Simulation summary

[GGA-PBEsol] monoclinic InMg2NaSe4 (C2, monoclinic): energy relative to the I-42m order = 12.36 meV/atom
[GGA-PBEsol] V2RuIrRh8 (C2/m): volume = 13.4 Å³ per atom